Crystal  Space group  System  Functional  Remark  Result  lab value
cubic potassium hafnium tungsten oxide K2HfWO6  Fm-3m  -  DFT-LDA  doubtful  hole effective mass (harmonic mean over directions) 1.486 m₀  -
tetragonal tungsten phosphide WP  I41md  -  HSE  doubtful: it includes the strain energy of another functional's geometry  formation energy -0.4 eV atom⁻¹  -
orthorhombic Ga2Al2N3P  Cmm2  +0.5% biaxial strain in the (001) plane  HSE  -  average volume per atom 13 Å³/atom  -
InAl4Sb3As2  I-4m2  -  DD-RSH-CAM  -  calculated smallest valence-to-conduction band gap at the same k-point 1.581 eV  -
ScAlO2Cl2  Pmm2  -  r²SCAN+D3(BJ)  -  calculated smallest valence-to-conduction band gap at the same k-point 4.528 eV  -
tetragonal Ag-In-Sn compound AgInSn2  P4/mmm  -  GGA-PBEsol  -  average volume per atom 24 Å³/atom  -
trigonal zirconium titanium niobium nitride ZrTi4NbN6  P3m1  -  GGA-PBEsol  -  elastic tensor component C33 488.9 GPa; elastic tensor component C44 220.8 GPa; Voigt-Reuss-Hill Poisson ratio ν_VRH 0.250; polycrystalline longitudinal sound velocity 9.129 km/s; transverse acoustic velocity vT in polycrystalline form 5.274 km/s; ΘD (elastic) 811.5 K  -
monoclinic zirconium hafnium niobium selenide Zr2HfNbSe8  C2/m  +1% biaxial strain in the (100) plane  optPBE-vdW  -  near-Fermi-level density of states (DOS, window half-width ≈ 0.4 eV) 0.372 states/eV per atom; strain energy 1.055 meV atom⁻¹; ⟨σ∥⟩ (tension positive) 0.703 GPa  -
trigonal ordered AlP0.5As0.5  P3m1  +3% uniaxial strain along [0001]  r²SCAN  -  average volume per atom 22 Å³/atom  -
GaAlNP  R3m  +0.5% biaxial strain in the (0001) plane  MACE-MPA-0 (machine-learned potential)  -  average volume per atom 16 Å³/atom  -
monoclinic Au2InAlS2Se2  C2  -3% biaxial strain in the (010) plane  r²SCAN  -  lowest zone-centre optic mode frequency (negative when imaginary) 17.05 cm^-1; average electronic part of the relative permittivity 7.007; isotropically averaged refractive index n(λ → ∞) 2.647  -
cubic lithium silver zirconium selenide LiAg3ZrSe4  P-43m  -  r²SCAN  -  total (electronic + ionic) dielectric constant 10  -
D019 Ti3In  -  -  HSE  -  calculated bandgap 0.0 eV  -
IrIn2  I4/mcm  -  PET-OMat-S (machine-learned potential)  -  K0 87 GPa  -
wurtzite InAs  P63mc  +1% uniaxial strain along [11-20]  r²SCAN  -  unit-cell parameter a 4.309 Å; c-axis lattice parameter 7.071 Å; volumetric mass density 5.504 g/cm³; average nearest-neighbor distance ⟨dNN⟩ 2.643 Å; shortest As–neighbor distance in the first coordination shell 2.643 Å; d_max from As to its first coordination shell 2.653 Å  unstrained InAs (cubic, F-43m): density 5.667 g/cm³ (300 K); unstrained InAs (wurtzite, P63mc): a = 4.274 Å
monoclinic rubidium silver zinc sulfide RbAgZnS2  C2/c  -  r²SCAN+D3(BJ)-ATM  -  hole effective mass (harmonic mean over directions) 0.441 m₀  -